Simulation summary

formula & symmetry & functional & bulk modulus [GPa] \\
\hline
Cd7S2Se3Te2 & R3m & DFT-PBEsol & 50 \\